First-principles data

TlTaBr8 [P-1] / r2SCAN meta-GGA / ion-clamped dielectric constant 5.10
rhombohedral perovskite mercury titanate [R3c] / r2SCAN+D4 / volume 11.4 Å³/atom